{"compound": "trigonal MgCdZnTe3", "space_group": "P3m1, trigonal", "system": "neutral Zn antisite on the Mg site, 24 atoms per supercell", "method": "r2SCAN meta-GGA", "computed maximum gap around the Fermi energy [eV]": 1.387, "computed energy separation between the highest filled and lowest empty states [eV]": 1.387}
{"compound": "orthorhombic MgAl3B8", "space_group": "Pmmm, orthorhombic", "system": "neutral Al vacancy (site 1 of 2), 48 atoms per supercell", "method": "DFT (PBEsol)", "near-Fermi-level density of states (DOS, window half-width ≈ 0.4 eV) [states/eV per atom]": 0.111}
{"compound": "orthorhombic Mo2SiGe3", "space_group": "Pmc21, orthorhombic", "system": "neutral Ge self-interstitial, 24 atoms per supercell", "method": "DFT (PBEsol)", "near-Fermi-level density of states (DOS, window half-width ≈ 0.4 eV) [states/eV per atom]": 0.334}
{"compound": "cubic europium hexaboride", "space_group": "Pm-3m, cubic", "system": "(110)-oriented surface, t_film = 11.7 Å", "method": "DFT (PBEsol)", "maximum site-projected spin moment [Bohr magnetons]": 6.638}
{"compound": "monoclinic HfTi5N6", "space_group": "C2/m, monoclinic", "method": "MACE-MPA-0 (machine-learned potential)", "V/N [Å^3/atom]": 10.0}
{"compound": "tetragonal BaClBr", "space_group": "P4/nmm, tetragonal", "system": "(100)-oriented surface, t_film = 7.4 Å", "method": "PBE0@PBE", "computed electronic band gap [eV]": 6.67}
{"compound": "monoclinic HfZrTi2S8", "space_group": "P2, monoclinic", "method": "GFN1-xTB (tight binding)", "bulk modulus [GPa]": 74}
{"compound": "rhombohedral MgZnO2", "space_group": "R3m, rhombohedral", "system": "(11-20)-oriented surface, t_film = 8.1 Å", "method": "PBE+D3(BJ)", "conduction band minimum below the vacuum level [eV]": 3.13}
{"compound": "cubic Hf4CN3", "space_group": "Pm-3m, cubic", "system": "neutral H interstitial defect, 32 atoms per supercell", "method": "r2SCAN meta-GGA", "displacement d_max of the most displaced host atom [angstrom]": 0.144}
{"compound": "rhombohedral antimony(III) iodide", "method": "PBE+D3(BJ)", "direction-averaged hole mass m_h (harmonic mean) [m0]": 1.127}
{"compound": "orthorhombic silicon diphosphide", "space_group": "Pbam, orthorhombic", "system": "two-dimensional structure, 2 ML", "method": "r2SCAN+D3(BJ)", "conduction band minimum below the vacuum level [eV]": 4.16}
{"compound": "Sc2Sb2S3Te3", "space_group": "Cm", "system": "sheet, 1 layer", "method": "DFT-LDA", "conduction band minimum below the vacuum level [eV]": 4.48}
{"compound": "cubic TiMo", "space_group": "Pm-3m, cubic", "method": "WC", "near-Fermi-level density of states (DOS, window half-width ≈ 0.4 eV) [states/eV per atom]": 1.433}
{"compound": "trigonal MoVS2Se2", "space_group": "P3m1, trigonal", "system": "neutral Se vacancy (next to 3 Mo), 24 atoms per supercell", "method": "r2SCAN meta-GGA", "near-Fermi-level density of states (DOS, window half-width ≈ 0.4 eV) [states/eV per atom]": 0.224, "spin polarization around the Fermi energy [%]": -24.26, "net spin magnetic moment per cell [Bohr magnetons]": 3.449, "maximum site-projected spin moment [Bohr magnetons]": 0.945}
{"compound": "CdS", "space_group": "P63/mmc", "method": "DFT-LDA", "heat of formation [eV per atom]": -0.55, "observed": "CdS (greenockite, P63mc): formation enthalpy = -161.9 kJ/mol (298.15 K)"}
{"compound": "monoclinic Ba3Sr3P4O16", "space_group": "C2/m, monoclinic", "system": "N dopant on an O site (site 1 of 6), 1 in every 16 substituted", "method": "DFT-LDA", "net spin magnetic moment per cell [Bohr magnetons]": 1, "maximum site-projected spin moment [Bohr magnetons]": 0.628}